Calculated properties

With RPBE, we obtain for ScN in Fm-3m (pure shear stress on the (110) plane in the [1-10] direction) (remark: not checked against measurements; in r2SCAN an instability sets in before the peak) an engineering shear strain γm corresponding to the stress maximum of 24.5 %.
Calculations on the aqueous cleavage of the Si-Ge bond of SiH(GeH3)2-GeH3 (a cluster model of SiGe) by water (helped by NH3) (3 further explicit waters, etchant at 1 mol/L, an alternative to the lowest path found, associative path) with ωB97M-V/C-PCM//B3LYP-D4 (remark: this method missed its lab check; rough, as a constrained structure stands in for a saddle; a structure keeps a stray imaginary mode; ωB97M-V's barriers for Ge and SiGe are far above those from measured etch rates) yield a Gibbs free energy of activation ΔG‡ at 25 °C for the greatest climb from the reactants or any previously reached minimum of 97.5 kJ/mol.
With r2SCAN+rVV10, we obtain for the band of the Ir-F stretch of F bonded to Ir and Mo (2 modes per cell) at the reacting site after the step MoF6 → MoF5* + F* on bare Ir(111) (1.0 nm² cell) (remark: not checked against measurements; the product may have lower forms) an integrated IR absorption intensity per cell, polarised along the surface normal of 8.5 km/mol.
With rev-vdW-DF2, we obtain for the band of the Ru-C stretch of C bonded to O and Ru (one mode per cell) at the reacting site after the step O-Ru(C5H5)(CO)2* + H2O → O-Ru(OH)(CO)2* + CpH (earlier: RuCpEt(CO)2 binds at O-H and loses Et as C2H6) on α-cristobalite SiO₂(101) slab bearing 4.9 single silanols (≡Si-OH) per square nanometer of surface (A_cell = 1.6 nm²) (remark: the product may have lower forms) an average bond length for the stretching mode of 1.800 angstrom.